formula & space group & system & functional & remark & result \\
\hline
monoclinic HfO2 & P21/c & In on Hf's site next to Mg on Hf's site & hybrid DFT (HSE06) & the host may rearrange around In_Hf–Mg_Hf(+2); the host may rearrange around In_Hf(+1); the host may rearrange around Mg_Hf(+1) & Eb (isolated defects minus complex) for (In_Hf-Mg_Hf)²⁺ from In_Hf¹⁺ + Mg_Hf¹⁺ 0.69 eV \\
monoclinic zirconia & - & C atom occupying an O lattice site adjacent to a F interstitial & PBE0 & C_O–F_i can rearrange into a lower defect; F_i can rearrange into a lower defect & Eb (isolated defects minus complex) for (C_O-F_i)³⁻ from C_O²⁻ + F_i¹⁻ -0.15 eV \\
alpha-quartz silica & P3221 & Mg atom occupying a Si lattice site adjacent to a H interstitial & DFT (r2SCAN) & - & Eb (isolated defects minus complex) for (Mg_Si-H_i)⁰ from Mg_Si¹⁻ + H_i¹⁺ 2.38 eV; Eb (isolated defects minus complex) for (Mg_Si-H_i)¹⁻ from Mg_Si²⁻ + H_i¹⁺ 3.45 eV \\